Compound & Case & Theory & Remark & Result \\
\hline
(100)-oriented LiF surface & ligand transfer F* + PCl3 → Cl* + PFCl2, which hands Cl to a top Li atom (originally bonded to 5 F), 1.18 nm² cell & RPBE//r²SCAN+rVV10 & r2SCAN+rVV10 missed its lab check on barriers; the product has a lower form; the saddle covers only part of the step & effective barrier including desorption, defined as the largest rise from any state to a later state 1.71 eV \\
H/Si(001)-(2×1) & band of the bend of GeH bonded to two Si (the lower in wavenumber of 2 such; one mode per cell) at the reacting site after the step H* + H* → H2(g) (with both atoms from the first of two neighbouring top atoms that aren't dimerised (SiH-H and GeH-H); each site atom also has an outer H), 2.4 nm² cell & r²SCAN+rVV10 & not checked against measurements; the product may have lower forms & per-cell infrared absorption intensity for light polarized normal to the surface 0.1 km/mol \\